Computed values

1. Zn$_{2}$SnO$_{4}$ (P$_{4122}$), with 12.5% of Zn replaced by Ga (3.1 × 10^21 cm^-3), r2SCAN cell dimensions of the dopant-free crystal, periodic neutral dopants on 6-coordinate sites with O ligands, local point group 2, spin-orbit effects excluded: HSE06 on r2SCAN geometries (remark: this method missed its lab check; another form is close in energy, and other methods may prefer it) calculated E$_{g}$(charged) − E$_{g}$(neutral) for the undoped host with as many extra electrons in jellium -0.291 eV, shift of the absorption edge to higher energy in the dopant-free host with the same number of extra electrons in jellium 1.766 eV, electron optical effective mass (undoped host, same electron concentration, jellium background) 0.539 mₑ, unscreened ħω_p (undoped host, same electron count, jellium background) 2.81 eV
2. V-doped anatase TiO$_{2}$ (4 V on Ti sites and 1 Ti vacancy per 12 formula units), energetically preferred among sampled configurations, mechanically free, P1 structure, axes a ≤ b of the anatase parent cell: LDA (remark: not checked against measurements; the cell is polar, so this may be a frozen ferroelectric's response; includes local shifts around the defects) P$_{ion}$ (formal charges) 14.5 μC/cm2
3. reaction 3/4 Pt(s) + H2O2(g) → 1/4 Pt3O4(s) + H2O(g): rev-vdW-DF2 (remark: not checked against measurements) ΔE$_{el}$ for the reaction -1.96 eV, Gibbs reaction energy at 200 °C, all gases at 1 bar each -1.85 eV, Gibbs reaction energy at 300 °C, all gases at 1 bar each -1.82 eV, Gibbs reaction energy at 400 °C, all gases at 1 bar each -1.80 eV
4. diamond cubic Si in Fd-3m, Te on Si's site next to Zn on Si's site, in its lowest form at each charge: HSE06 algebraically smallest eigenvalue of P$_{ij}$, the elastic dipole tensor, in the +1 charge state with E$_{F}$ at the valence-band edge (positive if the crystal expands) 5.1 eV, elastic dipole tensor, middle principal component, q = +1, E$_{F}$ at VBM, positive if the defect expands the lattice 10.7 eV, P$_{max}$(q = +1, E$_{F}$ = E$_{VBM}$), largest eigenvalue of the elastic dipole tensor (positive = expansion) 12.2 eV